DFT results

| Formula | Case | Theory | Remark | Result |
|---|---|---|---|---|
| amorphous InGaZnO4 quenched at 270 K/ps | O atom (bonded to 2 In and 2 Zn; 2.77 Å from the defect) at an O vacancy holding one H (charge -1; as H on metal; the missing O was bonded to 2 In, 1 Ga and 1 Zn; nearest metals Zn at 1.8 Å, In at 1.8 Å, Ga at 1.9 Å, In at 2.7 Å and Ga at 3.3 Å) | DFT (r2SCAN) | such values missed their lab check; a learned potential made the glass; it may ionize in a larger cell; metals trap two of the electrons, and in HSE06 such forms are almost never as stable as charge +1; includes a lasting rearrangement of the glass | ¹⁷O NMR quadrupolar coupling parameter C_Q -3.85 MHz; EFG asymmetry parameter η 0.27 |
| In-Ga-Zn oxide (amorphous, 1:2:1 metal atomic ratio) | O atom (bonded to 1 In, 1 Ga and 2 Zn at 1.85 to 2.18 Å), pristine, quenched model 4 | r²SCAN with semicore states | such values missed their lab check; a learned potential made the glass | ¹⁷O NMR quadrupolar coupling parameter C_Q -1.86 MHz |
| In-Ga-Zn oxide (amorphous, 1:1:4 metal atomic ratio) | O atom (bonded to 2 In and 2 Zn at 1.97 to 2.34 Å), pristine, quenched model 4 | HSE06 on r²SCAN geometries | such values missed their lab check; a learned potential made the glass; the sign means little, as η is near 1 | ¹⁷O NMR quadrupolar coupling parameter C_Q -2.60 MHz |
| In-Ga-Zn oxide (amorphous, 4:2:3 metal atomic ratio) | O atom (bonded to 3 In; 3.61 Å from the defect) at an O vacancy (charge 0; the missing O was bonded to 3 In and 1 Zn; nearest metals In at 1.7 Å, In at 2.1 Å, Zn at 2.4 Å, In at 2.7 Å and Zn at 3.1 Å) | HSE06 on r²SCAN geometries | such values missed their lab check; a learned potential made the glass; it may ionize in a larger cell | ¹⁷O NMR quadrupolar coupling parameter C_Q 4.67 MHz |
| amorphous In-Ga-Zn oxide (In:Ga:Zn = 1:1:2) | O atom (bonded to 4 In; 3.52 Å from the defect) at an O vacancy holding two H (charge +2; as one H on metal and a hydroxyl; the missing O was bonded to 2 In and 2 Zn; nearest metals Zn at 1.8 Å, In at 2.1 Å, In at 2.4 Å, Zn at 3.0 Å and Ga at 3.4 Å) | HSE06 on r²SCAN geometries | such values missed their lab check; a learned potential made the glass | ¹⁷O NMR quadrupolar coupling parameter C_Q -2.03 MHz |
| amorphous In-Ga-Zn oxide (In:Ga:Zn = 5:1:6) | O atom (bonded to 2 In and 1 Zn at 1.94 to 2.03 Å), defect-free, quenched sample 4 | r²SCAN with semicore states | such values missed their lab check; a learned potential made the glass | ¹⁷O NMR quadrupolar coupling parameter C_Q 5.14 MHz |
| amorphous In-Ga-Zn oxide (In:Ga:Zn = 3:1:2) | O atom (neighbours Ga at 1.90 Å (which has 5 O), Zn at 1.91 Å (5 O), In at 2.08 Å (5 O); 2.57 Å from the defect) at an O vacancy (charge +2; the missing O was bonded to 3 In and 1 Zn; nearest metals In at 2.4 Å, In at 2.5 Å, In at 2.6 Å, Zn at 2.8 Å and In at 3.5 Å) | DFT (r2SCAN) | such values missed their lab check; a learned potential made the glass | ¹⁷O NMR quadrupolar coupling parameter C_Q 4.82 MHz; EFG asymmetry parameter η 0.71 |
| In-Ga-Zn oxide (amorphous, 2:2:1 metal atomic ratio) | O atom (bonded to 2 Ga and 2 Zn; to 2 Ga and 1 Zn without the defect; 2.36 Å from the defect) at interstitial H (charge +1; as a hydroxyl; nearest metals Zn at 2.4 Å, In at 2.4 Å, Zn at 2.6 Å, Ga at 2.7 Å and Zn at 2.9 Å) | HSE06 on r²SCAN geometries | such values missed their lab check; a learned potential made the glass | ¹⁷O NMR quadrupolar coupling parameter C_Q 1.60 MHz |